Simulation summary

## am-SiO2 with a surface OH concentration of 4.1 per nm², C atom (in a molecule with no bond to the surface; bonded to 3 H and N; one of 6 alike) of intact adsorbed ZrCp(NMe2)3, adsorbed at an areal density of 0.69/nm²
r2SCAN ΔSCF on r2SCAN+rVV10 geometries results
remark: its lab check passed, but had no case like this; one small patch, and a learned potential made the glass; the surface is metastable, as it has a lower form; at best metastable, as a reacted form is lower
C 1s XPS binding energy referred to the vacuum level of the surface before adsorption and calibrated to a single measured peak: 291.33 eV